Formula & Case & Functional & Remark & Result \\
\hline
bare (111) face of copper & inhibitor layer of acetic acid (bound by AcOH → C2H3O2* + ½ H2), 1.48 nm² cell, 0.7 molecules per nm² & r2SCAN+rVV10 & - & work function 4.63 eV \\
initially bare TiN(111), ending in Ti, after replacing 1.1 N per nm² by 3 Cl each & 0.93 nm² cell & r2SCAN+rVV10 & its electronic state is in doubt & work function 4.28 eV; modification-induced work function change, ΔΦ -0.29 eV \\
H adsorbed on clean Al(100), coverage 3.1 nm⁻² & 1.27 nm² cell & rev-vdW-DF2//r2SCAN+rVV10 & r2SCAN+rVV10 missed its lab check on level shifts & work function 4.40 eV; modification-induced work function change, ΔΦ -0.04 eV \\
layer of adsorbed C₆H₆ on Si-terminated hexagonal MoSi₂(10-11) & 1.07 nm² cell & rev-vdW-DF2 & - & φ (coverage 1.9 nm⁻²) 4.12 eV; average net Bader charge on each adsorbate at 1.9 nm^-2 -1.63 e \\
pseudomorphic Ni film on fcc Co(111) & 3 monolayers & r2SCAN+rVV10 & - & work function 4.89 eV; d_min(first layer–Co_sub) 2.47 Å; first-layer Bader charge per atom -0.07 e; unsigned Hirshfeld spin moment per atom in the outermost layer 0.80 μ_B; d-band center of the top layer relative to the Fermi level -1.83 eV \\
adsorbed layer of Cl atoms on Al-terminated Al₃Ta(110) & 1.4 nm² cell & rev-vdW-DF2 & - & φ (coverage 0.7 nm⁻²) 4.26 eV; average net Bader charge on each adsorbate at 0.7 nm^-2 -0.88 e; φ (coverage 2.9 nm⁻²) 4.80 eV; average net Bader charge on each adsorbate at 2.9 nm^-2 -0.87 e; φ (coverage 4.3 nm⁻²) 5.03 eV; average net Bader charge on each adsorbate at 4.3 nm^-2 -0.86 e \\
an adlayer of atomic F on Si-terminated ZrSi2(021) (axes c < a < b) & 0.92 nm² cell & rev-vdW-DF2 & the surface itself rearranges & φ (coverage 6.6 nm⁻²) 5.18 eV; average net Bader charge on each adsorbate at 6.6 nm^-2 -0.86 e; φ (coverage 10.9 nm⁻²) 5.61 eV; average net Bader charge on each adsorbate at 10.9 nm^-2 -0.86 e; φ (coverage 13.1 nm⁻²) 5.72 eV; average net Bader charge on each adsorbate at 13.1 nm^-2 -0.85 e \\
adlayer of acac on Si-terminated PtSi(011) (axes b < a < c) & 1.58 nm² cell, acac: acetylacetonate & rev-vdW-DF2 & - & φ (coverage 0.6 nm⁻²) 4.17 eV; average net Bader charge on each adsorbate at 0.6 nm^-2 -1.08 e; φ (coverage 1.3 nm⁻²) 3.73 eV; average net Bader charge on each adsorbate at 1.3 nm^-2 -1.17 e; φ (coverage 1.9 nm⁻²) 3.41 eV; average net Bader charge on each adsorbate at 1.9 nm^-2 -1.24 e \\
adlayer of Me-amd on Si-terminated CoSi2(111) & 1.12 nm² cell, Me-amd: N,N'-dimethylacetamidinate & rev-vdW-DF2 & the surface itself rearranges; a forced packing, past saturation; the thin slab's top layer has slid & φ (coverage 4.5 nm⁻²) 1.98 eV; average net Bader charge on each adsorbate at 4.5 nm^-2 -0.91 e; φ (coverage 5.4 nm⁻²) 2.76 eV; average net Bader charge on each adsorbate at 5.4 nm^-2 -0.85 e \\
NO on NiSi(111) with mixed Ni/Si termination & 1.16 nm² cell & rev-vdW-DF2 & the surface itself rearranges; at best metastable in rev-vdW-DF2 & φ (coverage 10.4 nm⁻²) 5.58 eV; average net Bader charge on each adsorbate at 10.4 nm^-2 -1.36 e \\
CH/Mo(111) & 1.2 nm² cell & rev-vdW-DF2 & the surface itself rearranges & φ (coverage 13.3 nm⁻²) 4.21 eV; average net Bader charge on each adsorbate at 13.3 nm^-2 -0.89 e \\
CH₃CH(CH₃)O/γ-TiAl(110) (Al-terminated) & 1.37 nm² cell & rev-vdW-DF2 & - & φ (coverage 0.7 nm⁻²) 3.81 eV; average net Bader charge on each adsorbate at 0.7 nm^-2 -0.98 e; φ (coverage 1.5 nm⁻²) 3.47 eV; average net Bader charge on each adsorbate at 1.5 nm^-2 -0.99 e; φ (coverage 2.2 nm⁻²) 3.28 eV; average net Bader charge on each adsorbate at 2.2 nm^-2 -0.98 e \\
one Sc atom on freestanding graphene with a single C vacancy surrounded by 3 substitutional N atoms in place of its rim atoms & where it lands, in a periodic sheet of 71 atoms & r2SCAN+rVV10 & an electronic state is unsure & work function of the atom-bearing side 2.59 eV \\
C₆H₆ adlayer on the Si-terminated C49-TiSi₂(021) surface (a < c < b) & 1.9 nm² cell & rev-vdW-DF2 & at best metastable in rev-vdW-DF2 & φ (coverage 2.6 nm⁻²) 4.37 eV; average net Bader charge on each adsorbate at 2.6 nm^-2 -0.23 e \\
Al-covered Ru(0001) surface (atomic Al adlayer) & 1.02 nm² cell & rev-vdW-DF2 & - & φ (coverage 1.0 nm⁻²) 4.90 eV; average net Bader charge on each adsorbate at 1.0 nm^-2 1.02 e; φ (coverage 9.8 nm⁻²) 4.57 eV; average net Bader charge on each adsorbate at 9.8 nm^-2 0.82 e; φ (coverage 11.8 nm⁻²) 4.60 eV; average net Bader charge on each adsorbate at 11.8 nm^-2 0.79 e \\
pseudomorphic Fe/Zn(0001) & 1 monolayer & r2SCAN+rVV10 & - & work function 4.78 eV; d_min(first layer–Zn_sub) 2.65 Å; first-layer Bader charge per atom 0.04 e; unsigned Hirshfeld spin moment per atom in the outermost layer 2.95 μ_B; d-band center of the top layer relative to the Fermi level -1.33 eV \\